{"formula": "amorphous InGaZnO4 (cooled at 3 K/ps)", "case": "Ga atom (bonded to 5 O; to 4 O without the defect; 2.63 Å from the defect) at interstitial H (charge -1; as a hydroxyl; nearest metals Ga at 2.6 Å, Ga at 2.6 Å, Zn at 3.1 Å, Zn at 3.1 Å and Zn at 3.2 Å)", "xc": "LAK on r²SCAN geometries", "remark": "such values missed their lab check; a learned potential made the glass; metals trap two of the electrons, and in HSE06 such forms are almost never as stable as charge +1; includes a lasting rearrangement of the glass", "nuclear quadrupole coupling constant C_Q of ⁷¹Ga [MHz]": 23.3}